DFT results

## clean Ru(0001), reaction C8H17S* → C8H17* + S* at a full inhibitor layer of 1-octanethiol (bound by OctSH → C8H17S* + ½ H2; 5.7 per nm²), 1.57 nm² surface unit cell
transition-state theory on rev-vdW-DF2//r2SCAN+rVV10 results
remark: r2SCAN+rVV10 missed its lab check on layers' densities and losses; the products may lie far above their lowest places; with estimated vibrations
log10 of the backward rate constant (s⁻¹) at 250 °C: 10.4

## clean Cu(111), reaction Ru(dmpd)2 → C14H21Ru* + H* (by C-H scission; Ru(dmpd)2 = bis(2,4-dimethylpentadienyl)ruthenium) at a full inhibitor layer of butanethiol (bound by BuSH → C4H9S* + ½ H2; 6.1 per nm²), less one molecule per cell,, 1.48 nm² supercell, gas pressure 10 Pa
transition-state theory on rev-vdW-DF2//r2SCAN+rVV10 results
remark: not checked against measurements; a higher saddle may lie on the way; a product has no bond to the surface, and might desorb; a surface atom is drawn up, over an unknown barrier; an unconfirmed saddle; with estimated vibrations
log10 of the backward rate constant (s⁻¹) at 250 °C: -2.0